DFT results

interstitial N at the coincidence interface of B20 CoSi(001) with Ti(0001), one solute atom per 1.15 nm², matched at 6:15 surface cells, rotated by 0°, Ti strained by 3.4% and -0.5%
functional: RPBE
remark: not checked against measurements; an idealized interface, with no sites tried inside the Ti; the partner has distorted; the interface was relaxed in a higher electronic state
lowest segregation energy relative to an interstitial site in bulk CoSi (negative = favored): -5.14 eV

H interstitial at the coincidence-site-lattice interface between B20 CoSi(001) and Ti-terminated TiN(111), minimum-energy interstitial site, 1 solute atom/1.15 nm², supercell matching 6:15 surface cells, rotation θ = 0°, ε(TiN) = 1.5%, -2.4%
functional: DFT-r2SCAN
remark: not checked against measurements; an idealized interface, with no sites tried inside the TiN; the host has moments that may be an artifact; the interface was relaxed in a higher electronic state
E_seg relative to a bulk CoSi interstitial site (negative = bound): -1.07 eV

interstitial N at the coincidence interface of B20 CoSi(001) with Ta-terminated WC-type TaN(0001), interfacial solute density of one atom per 1.54 nm², 8:21 surface cells in coincidence at 0°, TaN side strained by -0.5% and -1.5%
functional: DFT-r2SCAN
remark: not checked against measurements; an idealized interface, with no sites tried inside the TaN; the host has moments that may be an artifact; the interface was relaxed in a higher electronic state
lowest segregation energy relative to an interstitial site in bulk CoSi (negative = favored): -3.88 eV

interstitial O at the coincidence interface of B20 CoSi(001) with Ru(0001), one solute atom per 0.96 nm², with Ru strained 2.5% and -1.4% to fit a 5:15 surface-cell match at 11.6° rotation
functional: DFT-r2SCAN
remark: not checked against measurements; an idealized interface, with no sites tried inside the Ru; may not be fully relaxed; the host has moments that may be an artifact; the interface was relaxed in a higher electronic state
lowest segregation energy relative to an interstitial site in bulk CoSi (negative = favored): -1.85 eV